Relaxed structures from a DFT study of interstitial Si near the interface of SiO2 on Si3N4

They can include metastable forms and reference structures, such as a clean host or a free molecule. Learned potentials proposed many of the starting structures, and made any amorphous part.

A periodic cell (H11N81O75Si98, charge +4), relaxed in HSE06:
265
Lattice="11.3 0 0 0 11.3 0 0.0291 0.0511 25.4063" pbc="T T T"
O 6.291 10.234 0.106
N 1.863 6.439 0.24
Si 7.031 8.823 0.207
O 8.558 9.089 0.226
O 9.013 5.939 0.288
Si 5.284 7.269 0.357
N 10.772 7.864 0.382
Si 3.253 9.74 0.36
O 10.674 10.682 0.362
Si 9.609 2.198 0.671
O 5.039 5.761 0.675
N 1.698 9.245 0.809
O 11.079 2.857 0.871
N 4.195 8.4 0.933
Si 1.138 1.926 1.02
Si 6.203 4.636 1.025
N 3.796 11.155 1.123
Si 3.501 3.811 1.222
N 8.311 3.084 1.305
Si 5.522 10.974 1.3
Si 10.024 6.611 1.364
O 2.553 2.531 1.481
N 6.295 1.069 1.64
N 5.095 3.456 1.667
N 6.501 7.868 1.673
N 9.258 0.839 1.833
N 11.235 5.514 1.938
Si 1.571 6.118 1.908
Si 10.656 11.166 1.96
Si 7.797 1.598 2.128
N 0.716 0.886 2.271
N 2.753 4.939 2.257
N 7.123 5.252 2.361
Si 5.022 8.539 2.514
Si 1.331 9.192 2.553
Si 5.533 2.171 2.748
Si 8.07 3.894 2.814
N 9.132 7.136 2.809
N 11.013 9.75 2.841
N 5.287 10.148 2.841
Si 7.394 6.859 2.917
Si 3.775 11.072 2.926
N 1.532 7.537 2.998
H 10.292 9.048 2.951
N 7.087 2.575 3.432
Si 11.009 4.644 3.425
H 3.525 7.073 3.499
N 2.413 10.184 3.496
N 4.311 1.306 3.645
N 0.911 3.454 3.691
N 9.522 3.878 3.73
N 4.381 7.552 3.723
Si 0.73 1.734 3.847
Si 2.422 4.257 3.802
H 9.767 1.982 4.14
N 10.473 1.322 4.428
Si 9.663 6.775 4.472
N 6.801 7.414 4.482
N 11.167 6.05 4.567
N 2.436 5.689 4.67
Si 1.363 6.937 4.678
N 1.983 1.168 4.895
N 3.451 3.557 4.969
N 8.43 5.617 5.012
Si 3.532 1.901 5.134
Si 1.896 10.747 5.097
H 7.43 2.52 5.209
Si 5.245 7.218 5.166
Si 9.034 4.097 5.449
N 0.327 10.464 5.657
Si 10.284 0.362 5.774
Si 7.789 6.912 5.848
N 9.257 7.849 5.761
Si 3.311 5.022 5.932
N 8.076 2.787 5.957
N 4.88 5.685 5.981
N 1.874 7.73 6.147
N 3.079 10.194 6.23
N 8.918 10.74 6.251
H 10.819 5.132 6.387
N 5.079 8.312 6.518
H 5.539 10.713 6.472
N 4.17 1.59 6.71
N 10.144 4.43 6.655
Si 3.365 8.57 6.748
Si 9.3 9.14 6.848
Si 4.264 11.187 7.005
N 10.736 0.903 7.305
N 2.295 5.216 7.345
N 7.013 6.605 7.318
Si 5.815 5.308 7.394
Si 0.362 10.696 7.371
Si 7.48 2.541 7.548
N 6.075 3.589 7.643
Si 1.832 6.842 7.699
N 7.712 9.206 7.707
Si 7.991 10.946 7.738
Si 6.349 8.184 7.809
N 6.805 0.923 7.919
N 10.763 9.324 7.904
N 1.634 0.275 8.143
Si 4.69 2.609 8.112
N 0.594 3.221 8.223
Si 10.255 3.857 8.227
N 3.157 7.762 8.272
Si 0.53 1.561 8.396
N 8.939 2.768 8.493
Si 1.967 4.114 8.618
N 4.205 10.914 8.73
N 4.926 5.607 8.797
N 3.294 3.171 8.922
N 0.595 6.995 8.909
Si 5.672 0.435 9.242
N 8.898 11.212 9.176
Si 0.222 8.647 9.262
Si 4.3 7.077 9.355
N 5.625 8.2 9.411
Si 2.581 11.046 9.451
Si 9.407 1.519 9.574
N 10.209 4.921 9.564
H 5.286 5.056 9.565
N 5.115 1.923 9.735
N 1.652 9.622 9.855
N 11.087 1.36 9.962
H 9.407 4.804 10.166
N 1.7 4.864 10.159
Si 0.24 5.784 10.165
N 6.487 10.697 10.287
Si 3.597 2.38 10.458
N 2.406 1.089 10.699
Si 8.071 11.221 10.66
N 10.841 8.736 10.845
Si 5.856 9.198 10.783
N 3.814 6.578 10.934
N 8.433 1.617 10.971
H 8.744 7.068 11.001
Si 2.926 5.097 11.328
Si 0.633 0.964 11.367
Si 1.079 9.308 11.429
Si 9.927 7.568 11.712
N 3.758 3.607 11.776
N 11.134 6.3 11.792
N 4.413 9.297 11.796
O 6.972 8.767 11.934
Si 3.647 7.783 12.121
N 8.686 10.801 12.239
N 0.887 10.762 12.26
N 1.959 8.109 12.355
Si 9.049 1.229 12.492
N 10.748 1.677 12.608
O 2.227 5.516 12.748
Si 1.108 6.676 12.867
Si 7.413 9.972 12.974
N 6.067 11.105 13.047
Si 4.577 10.304 13.233
N 9.569 8.184 13.285
Si 4.473 3.606 13.409
H 10.057 9.066 13.412
N 4.531 7.196 13.527
O 3.236 11.158 13.513
O 5.647 4.773 13.561
O 7.991 1.694 13.672
O 5.315 2.268 13.692
Si 1.662 10.826 13.763
Si 6.469 1.192 13.972
Si 5.895 6.284 13.961
O 7.447 6.706 14.039
Si 0.083 1.982 14.136
O 1.091 3.238 14.234
O 0.768 6.925 14.454
Si 8.429 7.97 14.529
O 0.955 0.688 14.601
N 7.543 9.441 14.629
O 3.503 3.858 14.722
O 1.462 9.498 14.652
N 4.822 9.556 14.844
Si 4.354 7.968 15.02
O 10.254 2.228 15.253
Si 1.45 8.069 15.362
O 6.372 0.54 15.485
Si 2.118 3.443 15.471
Si 6.265 10.207 15.565
O 5.551 6.856 15.688
O 2.986 7.647 15.772
O 9.131 7.763 15.974
O 2.332 2.034 16.283
O 1.412 4.512 16.541
Si 10.266 1.978 16.833
O 0.79 8.267 16.826
O 10.238 5.707 17.026
O 8.79 1.488 17.18
Si 6.062 6.371 17.221
O 6.12 9.856 17.167
O 0.078 0.9 17.273
Si 1.682 0.944 17.313
O 5.679 4.825 17.309
Si 9.219 6.913 17.335
O 2.041 10.626 17.305
Si 0.102 4.694 17.53
O 7.6 6.578 17.577
O 10.639 3.294 17.68
Si 1.346 9.312 17.927
O 5.004 7.298 18.101
O 4.687 2.753 18.496
Si 8.01 1.686 18.554
O 7.319 3.147 18.617
Si 5.874 3.83 18.592
Si 5.87 10.677 18.553
O 6.881 0.583 18.66
O 2.283 1.49 18.714
O 9.768 7.612 18.695
O 2.583 8.434 18.744
O 4.423 0.07 18.767
O 0.103 9.634 18.894
O 0.547 5.184 19.024
Si 3.76 7.461 19.045
Si 3.828 1.532 19.155
Si 10.14 8.888 19.622
O 9.029 1.418 19.76
O 8.702 9.603 19.837
O 6.103 9.664 19.822
O 5.835 4.873 19.853
O 3.798 6.485 20.281
Si 0.614 4.856 20.604
O 3.799 1.887 20.725
O 1.849 3.834 20.795
Si 7.402 9.749 20.816
Si 4.957 5.487 21.047
O 10.716 8.789 21.155
Si 8.845 0.927 21.283
O 10.533 4.314 21.261
O 0.98 6.302 21.356
Si 3.109 3.109 21.517
O 7.562 11.23 21.487
O 10.144 0.059 21.685
O 4.211 4.278 21.761
O 2.73 8.417 21.83
O 7.264 8.597 21.955
O 8.768 2.321 22.098
O 5.716 6.471 22.052
Si 10.825 10.028 22.219
Si 1.952 7.068 22.341
Si 9.954 3.366 22.476
O 1.101 10.445 22.479
O 11.191 2.412 22.887
O 2.6 2.463 22.879
Si 6.83 7.331 22.887
Si 2.223 9.455 22.995
O 2.824 6.072 23.222
O 8.08 6.363 23.208
O 10.177 9.478 23.581
Si 1.24 2.648 23.711
O 9.386 4.237 23.713
O 1.309 8.12 23.655
O 1.107 4.248 24.109
O 3.28 9.878 24.101
Si 8.372 5.283 24.404
Si 2.296 5.251 24.537
N 6.291 7.833 24.46
H 9.44 1.759 24.717
O 1.377 1.546 24.881
O 6.973 4.66 24.959
O 3.432 4.262 25.064
Si 10.097 9.373 25.186
Si 1.119 7.946 25.369

A periodic cell (H11N81O75Si98, charge +3, net moment 1 μB), relaxed in HSE06:
265
Lattice="11.3 0 0 0 11.3 0 0.0291 0.0511 25.4063" pbc="T T T"
O 6.296 10.249 0.096
N 1.867 6.481 0.221
Si 7.047 8.844 0.203
O 9.05 5.94 0.296
Si 5.294 7.292 0.343
O 8.569 9.128 0.26
Si 3.246 9.768 0.342
N 10.773 7.91 0.437
O 10.696 10.701 0.362
Si 9.629 2.221 0.669
O 5.062 5.781 0.654
O 11.091 2.898 0.872
N 4.213 8.427 0.919
N 1.725 9.278 0.885
Si 1.157 1.974 1.022
Si 6.225 4.655 1.002
N 3.806 11.178 1.121
Si 3.509 3.871 1.181
N 8.321 3.101 1.294
Si 5.527 10.99 1.288
Si 10.044 6.643 1.371
O 2.57 2.587 1.474
N 6.309 1.084 1.628
N 5.103 3.478 1.627
N 6.512 7.886 1.672
N 9.283 0.867 1.84
N 11.254 5.541 1.945
Si 1.59 6.147 1.885
Si 10.684 11.185 1.951
Si 7.809 1.615 2.118
N 0.735 0.924 2.269
N 2.779 4.98 2.252
N 7.133 5.268 2.351
Si 5.029 8.559 2.499
Si 1.351 9.217 2.581
Si 5.537 2.196 2.718
Si 8.08 3.912 2.803
N 9.135 7.141 2.823
N 5.299 10.167 2.836
Si 7.397 6.875 2.909
N 11.032 9.791 2.87
Si 3.786 11.09 2.918
N 1.539 7.554 3.017
H 10.309 9.088 2.963
N 7.089 2.597 3.418
Si 11.024 4.661 3.418
H 3.505 7.144 3.495
N 2.433 10.208 3.523
N 4.32 1.329 3.632
N 0.931 3.474 3.686
N 9.534 3.89 3.721
N 4.39 7.572 3.715
Si 0.746 1.756 3.848
Si 2.444 4.279 3.784
H 9.775 1.975 4.122
N 10.494 1.347 4.445
Si 9.664 6.774 4.476
N 6.803 7.41 4.485
N 11.169 6.054 4.58
N 2.441 5.698 4.675
Si 1.364 6.942 4.678
N 1.992 1.188 4.909
N 3.467 3.571 4.959
N 8.434 5.611 5.027
Si 3.546 1.915 5.124
Si 1.907 10.767 5.107
H 7.428 2.524 5.204
Si 5.243 7.227 5.159
Si 9.043 4.09 5.441
N 0.337 10.476 5.666
Si 10.292 0.37 5.776
N 9.253 7.847 5.767
Si 3.314 5.026 5.93
Si 7.787 6.907 5.851
N 8.078 2.783 5.953
N 4.88 5.694 5.986
N 1.876 7.731 6.157
N 3.076 10.198 6.25
N 8.924 10.744 6.249
H 10.837 5.105 6.375
N 5.076 8.316 6.52
H 5.538 10.716 6.477
N 10.158 4.408 6.649
N 4.176 1.596 6.709
Si 3.363 8.571 6.758
Si 9.297 9.14 6.845
Si 4.264 11.192 7.008
N 10.731 0.901 7.317
N 2.299 5.211 7.348
N 7.013 6.607 7.324
Si 5.815 5.311 7.394
Si 0.359 10.694 7.377
Si 7.481 2.541 7.544
N 6.078 3.591 7.645
Si 1.835 6.838 7.701
N 7.707 9.209 7.702
Si 7.99 10.946 7.734
Si 6.344 8.185 7.809
N 6.806 0.923 7.921
N 10.758 9.321 7.906
Si 4.693 2.61 8.114
N 1.631 0.272 8.15
N 0.597 3.216 8.235
Si 10.257 3.85 8.226
N 3.16 7.755 8.281
Si 0.53 1.557 8.404
N 8.938 2.765 8.497
Si 1.97 4.111 8.622
N 4.204 10.916 8.734
N 4.927 5.601 8.802
N 3.295 3.166 8.928
N 0.594 6.99 8.911
Si 5.672 0.432 9.245
N 8.894 11.203 9.175
Si 0.215 8.64 9.263
Si 4.301 7.069 9.365
N 5.623 8.196 9.414
Si 2.579 11.039 9.454
Si 9.404 1.51 9.575
N 10.209 4.919 9.561
H 5.291 5.048 9.567
N 5.117 1.921 9.738
N 1.646 9.614 9.854
N 11.084 1.352 9.967
H 9.413 4.791 10.166
N 1.704 4.863 10.163
Si 0.241 5.78 10.167
N 6.48 10.688 10.287
Si 3.597 2.372 10.463
N 2.405 1.08 10.702
Si 8.065 11.208 10.659
N 10.835 8.72 10.849
Si 5.849 9.189 10.789
N 3.825 6.564 10.947
N 8.426 1.603 10.97
H 8.739 7.054 11.011
Si 2.929 5.085 11.336
Si 0.628 0.945 11.37
Si 1.079 9.289 11.428
Si 9.921 7.553 11.723
N 3.755 3.594 11.784
N 11.131 6.286 11.796
N 4.409 9.281 11.807
O 6.967 8.754 11.933
Si 3.647 7.766 12.139
N 8.675 10.783 12.237
N 1.954 8.088 12.347
N 0.891 10.743 12.258
Si 9.038 1.208 12.492
N 10.736 1.644 12.603
O 2.224 5.498 12.754
Si 1.106 6.66 12.874
Si 7.404 9.955 12.979
N 6.058 11.088 13.046
Si 4.569 10.288 13.246
N 9.551 8.156 13.3
Si 4.456 3.583 13.426
H 10.057 9.024 13.449
O 3.227 11.145 13.517
O 5.614 4.761 13.602
N 4.507 7.186 13.558
O 7.979 1.674 13.67
O 5.311 2.25 13.692
Si 1.656 10.796 13.768
Si 6.46 1.17 13.977
Si 5.862 6.27 14.016
Si 0.061 1.932 14.136
O 7.416 6.691 14.063
O 1.079 3.177 14.211
O 0.764 6.907 14.457
Si 8.406 7.949 14.549
O 0.922 0.635 14.608
N 7.531 9.427 14.632
O 1.466 9.461 14.64
O 3.475 3.804 14.73
N 4.809 9.547 14.855
Si 4.334 7.963 15.054
O 10.222 2.17 15.238
Si 1.427 8.049 15.386
O 6.361 0.519 15.488
Si 2.084 3.386 15.468
Si 6.256 10.185 15.584
O 5.518 6.86 15.731
O 2.965 7.638 15.805
O 9.092 7.747 15.996
O 2.283 1.984 16.292
O 1.351 4.467 16.489
Si 10.214 1.93 16.823
O 0.745 8.248 16.828
O 10.191 5.685 17.017
O 8.728 1.465 17.161
O 6.119 9.816 17.175
O 0.03 0.867 17.283
Si 1.636 0.89 17.334
O 5.686 4.782 17.264
Si 6.005 6.355 17.29
O 1.994 10.58 17.32
Si 9.173 6.889 17.359
Si 0.05 4.65 17.486
O 10.567 3.264 17.638
O 7.559 6.563 17.606
Si 1.336 9.247 17.974
O 4.954 7.18 18.236
O 4.637 2.719 18.448
O 6.831 0.566 18.648
Si 7.966 1.659 18.551
O 7.27 3.12 18.644
Si 5.823 3.796 18.553
Si 5.84 10.634 18.565
O 2.249 1.452 18.726
O 9.738 7.571 18.718
O 4.388 11.331 18.718
Si 3.424 7.032 18.793
O 2.53 8.379 18.779
O 0.066 9.6 18.902
O 0.54 5.084 18.966
Si 3.806 1.486 19.129
Si 10.112 8.859 19.637
O 9.011 1.399 19.732
O 5.73 4.872 19.796
O 8.68 9.599 19.812
O 6.098 9.68 19.853
Si 0.681 4.809 20.545
O 3.702 6.479 20.521
O 3.845 1.838 20.701
O 1.924 3.783 20.744
Si 7.405 9.757 20.818
Si 4.995 5.428 21.099
O 1.158 6.267 21.156
O 10.655 8.749 21.171
Si 8.879 0.916 21.266
O 10.61 4.315 21.26
Si 3.156 3.047 21.505
O 7.588 11.233 21.498
O 10.176 0.045 21.638
O 4.276 4.197 21.806
Si 2.51 6.867 21.756
O 2.779 8.448 21.838
O 7.274 8.595 21.951
O 8.818 2.327 22.062
O 5.799 6.402 22.07
Si 10.838 10.004 22.21
O 1.112 10.406 22.415
Si 9.998 3.37 22.463
O 2.624 2.422 22.862
O 11.218 2.409 22.896
Si 6.877 7.334 22.89
Si 2.166 9.37 23.038
O 2.903 6.144 23.135
O 8.144 6.394 23.219
O 10.112 9.54 23.576
Si 1.276 2.684 23.693
O 9.41 4.239 23.695
O 1.229 8.293 23.805
O 1.151 4.308 23.995
O 3.263 9.901 24.099
Si 8.419 5.298 24.401
Si 2.304 5.357 24.445
N 6.323 7.842 24.456
H 9.465 1.773 24.718
O 1.403 1.606 24.886
O 7.008 4.685 24.943
O 3.409 4.341 25.033
Si 10.105 9.394 25.177
Si 1.124 8.016 25.385

A periodic cell (H11N81O75Si98, charge +2), relaxed in HSE06:
265
Lattice="11.3 0 0 0 11.3 0 0.0291 0.0511 25.4063" pbc="T T T"
O 6.309 10.24 0.103
Si 7.061 8.833 0.199
N 1.866 6.464 0.252
Si 5.302 7.285 0.325
O 8.582 9.124 0.254
Si 3.249 9.756 0.338
O 9.081 5.886 0.35
O 10.708 10.683 0.366
N 10.778 7.9 0.45
Si 9.642 2.207 0.676
O 5.064 5.779 0.663
O 11.1 2.885 0.9
N 4.227 8.42 0.915
N 1.736 9.262 0.903
Si 1.166 1.96 1.046
Si 6.227 4.657 1.004
N 3.811 11.166 1.125
Si 3.513 3.854 1.208
N 8.331 3.083 1.299
Si 5.532 10.979 1.288
Si 10.062 6.636 1.392
O 2.573 2.574 1.525
N 6.314 1.072 1.635
N 5.114 3.472 1.641
N 6.524 7.88 1.676
N 9.288 0.848 1.847
Si 1.602 6.139 1.907
N 11.268 5.538 1.977
Si 10.689 11.166 1.952
Si 7.817 1.6 2.12
N 0.736 0.908 2.289
N 2.79 4.971 2.277
N 7.135 5.259 2.361
Si 5.041 8.548 2.49
Si 1.358 9.21 2.59
Si 5.546 2.186 2.723
Si 8.084 3.901 2.799
N 9.141 7.138 2.838
N 5.304 10.156 2.839
Si 7.403 6.87 2.91
N 11.037 9.778 2.882
Si 3.794 11.08 2.919
N 1.547 7.55 3.038
H 10.318 9.069 2.954
N 7.099 2.584 3.422
Si 11.027 4.658 3.439
H 3.495 7.165 3.496
N 2.439 10.204 3.533
N 4.328 1.321 3.641
N 0.929 3.47 3.71
N 9.532 3.892 3.728
N 4.393 7.568 3.712
Si 2.443 4.273 3.801
Si 0.744 1.751 3.858
H 9.773 1.982 4.126
N 10.489 1.354 4.455
Si 9.663 6.773 4.488
N 6.803 7.407 4.488
N 11.167 6.054 4.604
N 2.435 5.693 4.691
Si 1.362 6.94 4.69
N 1.994 1.188 4.917
N 3.47 3.568 4.973
N 8.433 5.613 5.04
Si 3.549 1.912 5.126
Si 1.907 10.767 5.109
H 7.425 2.523 5.198
Si 5.241 7.227 5.156
Si 9.037 4.089 5.441
N 0.335 10.481 5.667
Si 10.287 0.371 5.777
N 9.248 7.851 5.774
Si 3.315 5.026 5.939
Si 7.784 6.91 5.855
N 8.069 2.784 5.951
N 4.88 5.697 5.99
N 1.873 7.736 6.161
N 8.916 10.748 6.25
N 3.073 10.2 6.257
H 10.838 5.095 6.365
N 5.074 8.316 6.519
H 5.534 10.714 6.486
N 10.159 4.398 6.642
N 4.177 1.596 6.713
Si 3.362 8.574 6.759
Si 9.291 9.146 6.847
Si 4.26 11.194 7.015
N 10.724 0.904 7.316
N 7.011 6.612 7.33
N 2.297 5.219 7.354
Si 5.814 5.316 7.397
Si 0.357 10.701 7.376
Si 7.474 2.544 7.541
N 6.073 3.595 7.645
Si 1.832 6.845 7.704
N 7.701 9.214 7.703
Si 7.983 10.951 7.736
Si 6.339 8.189 7.81
N 6.8 0.929 7.92
N 10.752 9.329 7.903
N 1.628 0.284 8.145
Si 4.688 2.615 8.114
N 0.593 3.222 8.23
Si 10.252 3.852 8.22
N 3.158 7.761 8.283
Si 0.524 1.563 8.4
N 8.931 2.77 8.491
Si 1.964 4.118 8.622
N 4.197 10.923 8.738
N 4.926 5.606 8.803
N 3.291 3.176 8.923
N 0.587 7 8.906
Si 5.665 0.441 9.245
N 8.889 11.208 9.174
Si 0.21 8.65 9.259
Si 4.298 7.074 9.364
N 5.618 8.202 9.413
N 10.2 4.925 9.549
Si 2.571 11.053 9.454
Si 9.395 1.516 9.57
H 5.28 5.05 9.57
N 5.111 1.93 9.738
N 1.638 9.626 9.844
N 11.074 1.362 9.959
H 9.398 4.811 10.149
N 1.69 4.87 10.158
Si 0.229 5.789 10.159
N 6.476 10.695 10.277
Si 3.589 2.385 10.462
N 2.394 1.097 10.694
Si 8.057 11.217 10.657
N 10.826 8.738 10.84
Si 5.839 9.2 10.788
N 3.814 6.571 10.938
N 8.414 1.614 10.96
H 8.73 7.075 10.986
Si 2.916 5.096 11.331
Si 0.613 0.964 11.367
Si 1.069 9.306 11.421
Si 9.907 7.572 11.71
N 3.743 3.606 11.775
N 11.112 6.299 11.78
N 4.396 9.294 11.796
O 6.961 8.77 11.925
Si 3.638 7.776 12.129
N 0.884 10.765 12.241
N 8.665 10.8 12.235
N 1.942 8.094 12.318
Si 9.021 1.227 12.487
N 10.72 1.665 12.591
O 2.202 5.51 12.74
Si 1.088 6.675 12.856
Si 7.393 9.969 12.978
N 6.045 11.103 13.028
Si 4.562 10.296 13.245
N 9.534 8.174 13.281
Si 4.442 3.604 13.424
H 10.054 9.031 13.444
N 4.499 7.195 13.534
O 3.225 11.167 13.501
O 5.609 4.77 13.577
O 7.953 1.697 13.651
O 5.283 2.261 13.69
Si 1.652 10.829 13.751
Si 6.437 1.183 13.969
Si 5.854 6.277 14.011
O 7.411 6.703 14.023
Si 0.041 1.959 14.128
O 1.05 3.21 14.197
O 0.731 6.93 14.428
Si 8.392 7.956 14.535
O 0.915 0.668 14.586
N 7.519 9.439 14.622
O 1.454 9.476 14.577
O 3.446 3.852 14.706
N 4.806 9.55 14.845
Si 4.328 7.961 15.039
O 10.183 2.173 15.212
Si 1.389 8.082 15.352
O 6.346 0.527 15.473
Si 2.058 3.429 15.457
Si 6.249 10.193 15.588
O 5.51 6.839 15.682
O 2.932 7.657 15.748
O 9.085 7.756 15.971
O 2.292 2.026 16.253
O 1.297 4.47 16.484
Si 10.171 1.96 16.806
O 0.681 8.332 16.76
O 10.207 5.742 17.031
O 8.713 1.421 17.157
O 6.133 9.833 17.172
O 1.951 10.655 17.215
O 0.03 0.961 17.277
Si 1.635 0.952 17.305
O 5.692 4.808 17.307
Si 5.975 6.392 17.305
Si 9.158 6.921 17.354
Si 0.02 4.664 17.511
O 10.452 3.32 17.593
O 7.547 6.599 17.584
Si 1.324 9.32 17.91
O 4.898 7.28 18.101
Si 3.216 6.975 18.331
Si 7.954 1.648 18.549
O 4.66 2.719 18.483
O 7.283 3.116 18.608
Si 5.837 3.814 18.591
O 2.554 8.494 18.591
Si 5.826 10.624 18.576
O 6.813 0.564 18.667
O 2.26 1.486 18.697
O 9.73 7.617 18.697
O 4.375 11.324 18.697
O 0.051 9.663 18.855
O 0.505 5 19.008
Si 3.812 1.483 19.13
Si 10.124 8.9 19.61
O 8.999 1.389 19.735
O 8.685 9.622 19.816
O 5.791 4.821 19.87
O 6.102 9.682 19.867
Si 0.741 4.787 20.585
O 3.831 1.766 20.714
O 3.799 6.317 20.745
O 1.985 3.761 20.801
Si 7.41 9.744 20.826
O 10.676 8.76 21.139
Si 5.033 5.344 21.192
O 1.203 6.234 21.195
Si 8.889 0.901 21.268
O 10.668 4.282 21.313
Si 3.212 2.996 21.55
O 7.606 11.212 21.528
O 10.199 0.043 21.633
Si 2.612 6.787 21.756
O 4.402 4.043 21.905
O 2.8 8.392 21.862
O 7.289 8.56 21.944
O 8.841 2.309 22.074
O 5.947 6.245 22.167
Si 10.862 9.997 22.194
O 1.136 10.378 22.411
Si 10.026 3.342 22.487
O 2.636 2.362 22.894
O 11.221 2.361 22.95
Si 6.937 7.294 22.9
Si 2.18 9.321 23.027
O 2.902 6.128 23.211
O 8.257 6.448 23.299
O 10.127 9.535 23.565
Si 1.294 2.644 23.716
O 9.418 4.206 23.722
O 1.22 8.291 23.831
O 1.157 4.261 24.043
O 3.262 9.879 24.104
Si 8.458 5.289 24.426
Si 2.301 5.33 24.475
N 6.345 7.83 24.458
H 9.484 1.75 24.729
O 1.421 1.576 24.924
O 7.028 4.697 24.957
O 3.408 4.314 25.069
Si 10.12 9.38 25.162
Si 1.132 7.999 25.399
